Simulation summary

r2SCAN+U predicts that the (131) surface of Na₂MnO₃ (space group C2/m) has a surface energy per unit area of 0.75 J/m2.
r2SCAN+U predicts that O3-NaTiO2 (space group R-3m) has a crystal density of 3.87 g/cm^3 and a formation energy ΔEcp relative to the most competing phases of -25 meV atom⁻¹.
r2SCAN+U, with HSE06's ε∞ gives FeV₂O₆ (space group C2/c) a highest zone-centre phonon wavenumber with the longitudinal-optical (LO) correction of 1011 cm⁻¹ and a static birefringence of 0.589.
HSE06 predicts that SbAs₃Se₆ (space group P-1) has a theoretical smallest valence-to-conduction band separation at the same k-point of 2.00 eV and a theoretical E_gap with SO coupling of 1.82 eV.